Calculated properties

Ba$_6$SnO$_8$ (space group Fm-3m), (001) in-plane biaxial strain of +1.5% by HSE => density 5.621 g/cm³, mean distance to the nearest neighbour 2.441 Å, shortest distance from Sn to its first shell of neighbours 2.149 Å, longest distance from Sn to its first shell of neighbours 2.165 Å, strain normal to the (001) plane -1.072 %
silicon ditelluride (SiTe$_2$) (space group Pa-3), ε_[111] = +1.6%, uniaxial by PET-OMAD-S (machine-learned potential) => energy relative to the unstrained cell 0.372 meV/atom, uniaxial stress, positive in tension 0.265 GPa
SrTi$_3$O$_7$ (space group P2$_1$/m), ε_[100] = +2%, uniaxial by GLLB-SC => theoretical smallest direct gap 4.669 eV
CaRuPb2O6 (space group R-3), +3% uniaxial strain along [1-100] by PBEsol+DMFT => largest lasting moment of a d shell in the paramagnet 1.272 μB, largest instantaneous moment of a d shell 2.041 μB
CuBGe$_4$N$_4$ (space group P-43m) by GGA-PBEsol (remark: without LO-TO splitting) => top optical phonon 1098 cm-1
In5Ga2PSb6 (space group R3m), +2% biaxial strain in the (0001) plane by r2SCANh => theoretical smallest direct gap 0.177 eV
tin carbide (SnC) (space group P6$_3$mc), ε_[11-20] = -1.6%, uniaxial by LDA => mean electron mass 0.10 m_e
La$_2$Co$_4$GeSb$_3$ (space group P-4m2) by GGA-PBEsol => volume 18.5 Å³/atom
WSeTe (space group Cm) by r2SCAN+D3(BJ) (remark: doubtful: two programs disagree under rev-vdW-DF2) => energy relative to the C2/m order 52.25 meV/atom
ZnHF (space group Pmn2$_1$) by evGW0@PBEsol => theoretical band gap 3.92 eV
RuCo$_2$NiSi$_2$ (space group P3m1) by r²SCAN => density of states within about 0.2 eV of the Fermi level 0.657 states/eV per atom, spin polarisation near the Fermi level -28.89 %, largest spin moment on one atom 0.969 μB
Ba2UZnO6 (space group Fm-3m) by HISS => theoretical smallest direct gap 4.524 eV